Simulation summary

MoOCl3 adsorbed on Mo(110) precovered with 10.7 H per nm², 1.12 nm² cell
functional: rev-vdW-DF2
remark: it may split as it lands
shortest bond from adsorbate Mo to surface Mo: 2.39 Å
shortest bond from adsorbate Cl to surface Mo: 2.58 Å
shortest bond from adsorbate O to surface Mo: 2.08 Å
longest Mo-Cl bond length within the adsorbate: 2.57 Å
Mo-O bond length within the adsorbate: 2.07 Å

diamond cubic Si (Fd-3m, No. 227), point defect N_Si, q = 0, 1 unpaired e⁻, off-site N
functional: HSE06 (partly with r2SCAN force constants) + T-matrix
remark: not checked against measurements; leaves out scattering by the defect's spin or reorientation; from a small supercell, whose images affect the defect strongly
lowest resonant phonon-scattering frequency (sharp or broad, from the scattering phase shifts): 4.3 THz

Aurivillius-phase SrBi2Ta2O9 (Cmc21), Gd on Ta's site, with the pure elements as reservoirs
functional: r2SCAN with HSE06 band edges
remark: not converged with the cell's size; the guest's 4f shell is frozen; not checked against measurements
formation energy with Fermi level in mid gap: 2.56 eV
most stable charge with Fermi level in mid gap: -2 e

cubic Y2O3, point defect Bi_Y, 6-fold O-coordinated Y site, mean distance 2.28 Å, total magnetic moment 0 μB for q = +2 and 1 μB for q = +1
functional: HISS
remark: one charge is never the lowest (negative U); such barriers missed their lab check, and real ones can be far lower
Marcus capture barrier (electron capture at charge +2): 0.90 eV

outward transport of sulfur atoms at the Mo3Si (110) facet terminated by silicon, 1.5 S/nm², most stable site at 2.15–4.3 Å depth → most stable site at depth ≤ 2.15 Å
functional: rev-vdW-DF2 + harmonic transition-state theory
remark: not checked against measurements; metastable, as a structure with a displaced host atom lies over 1 eV lower
log10 of the rate constant in s⁻¹ (200 °C): 3.0
log10 of the rate constant in s⁻¹ (300 °C): 4.7
log10 of the rate constant in s⁻¹ (400 °C): 5.9

4-atom ruthenium nucleus on the surface of monolayer MoTe2
functional: r2SCAN+rVV10
remark: this method missed its lab check; reactions weren't searched for, so a lower one may exist
energy of a form that breaks surface bonds, relative to the lowest intact form: -7.20 eV

hydroxylated m-HfO2(-111) with 2.3 terminal and 2.3 bridging OH groups per nm², band of the C-C stretch of CH3 bonded to C (one mode per cell) at the reacting site after the step O-H* + ZnEt2 → O-ZnEt* + C2H6, 1.3 nm² per periodic cell
functional: r2SCAN+rVV10
remark: not checked against measurements; the product may have lower forms
infrared intensity (per cell, field normal to the surface): 0.0 km/mol

amorphous GeSe, reaction Ge-Se + H2 → Ge-H + H-Se of one molecule with one Ge-Se bond, at one 2.48 Å bond picked for a low transition state, with the attacked Ge bonded to 2 Se and 2 Ge, and the leaving Se to 2 Ge at an angle of 86° to the bond
functional: rev-vdW-DF2 on r2SCAN+rVV10 geometries
remark: the same calculation in r2SCAN+rVV10 missed its lab check on reaction energies; a learned potential made the glass; other bonds change too
reaction energy (from the free gas and the empty glass, negative if favourable): 0.52 eV